Crystal  Symmetry  System  Method  Remark  Result
monoclinic AgLi5  C2/m  -  DFT-r2SCAN  -  net magnetization 0.0 Bohr magnetons per atom
layered perovskite Ti3La2K2O10  -  -  r²SCAN with the gap of HSE06, with independent particles  -  k (film, λ = 532 nm) 0.00; film refractive index at 532 nm 2.17
In3GaP4  I-42m  -  r²SCAN+rVV10  -  volumetric mass density 4.65 g/cm^3; decomposition energy ΔE_d (compound minus competing phases) 11 meV/atom; cohesive energy per atom 3.53 eV per atom
tetragonal Al3Co2  I4/mmm  -  r²SCAN, from the Fermi surface  -  mean free-carrier plasma frequency ω_pl 3.71 eV
monoclinic Ga5As3Se3  Cm  (13-3) face  DFT-r2SCAN  -  surface formation energy 0.7 J m⁻²
tetragonal Zn2Pd2Sr  I4/mmm  (112) face  DFT-r2SCAN  -  surface formation energy 0.9 J m⁻²
trigonal Ta3MnSe8  P-3m1  -  r²SCAN+rVV10  the magnetic order is undecided  largest site-resolved magnetic moment 3.92 μ_B; net magnetization 0.00 T; absolute DOS spin polarization at E_F 0.00 %; energy of the lowest non-ferromagnetic order relative to the ferromagnetic state -1 meV per magnetic atom
monoclinic ordered Mg0.25Zn0.75O  Cm  -  Boltzmann equation in r²SCAN  -  relative coherence contribution to the lattice thermal conductivity at room temperature (BTE, r2SCAN) 1.00 %; ratio of maximum to minimum directional lattice thermal conductivity at room temperature from the Boltzmann transport equation with the r2SCAN functional 1.22; lattice thermal conductivity along the least conductive direction at room temperature (BTE, r2SCAN) 26.29 W/(m K); r2SCAN BTE mode-averaged phonon linewidth normalized by frequency at room temperature 0.90 %; κ_l,avg at room temperature (r²SCAN) 28.3 W/(m K)
monoclinic Ti5HfC3  C2/m  -  DFT-r2SCAN  -  E_f -0.7 eV per atom
tetragonal SnZnK2Te4  I-42m  -  derived from AMSET without the carriers' screening of phonons (r²SCAN's bands fitted to HSE06's, with spin-orbit coupling), and from the phonons' Boltzmann equation (r²SCAN+rVV10)  -  maximum p-type thermoelectric figure of merit at 900 K (κ_L scaled from 300 K) 1.319
rhombohedral Bi3Ni2  R-3c  -  DFT-r2SCAN  -  mean atomic volume 22 Å³/atom
tetragonal ordered MgTe0.5Se0.5  P-4m2  -  DFT-HSE06  -  calculated minimum direct energy gap 2.82 eV
monoclinic Ni3Li2F8  C2/m  -  DFT-HSE06  -  calculated minimum direct energy gap 6.09 eV
Rh2TeO6  P42/mnm  -  r²SCAN+U  -  E_f -1.1 eV per atom
SrSn2O3  Pnma  -  DFT-r2SCAN  -  E_f -1.9 eV per atom
orthorhombic Pt3Nd2P  Fmmm  -  DFT-r2SCAN  -  elastic shear modulus 38 GPa; modulus of elasticity in tension 103 GPa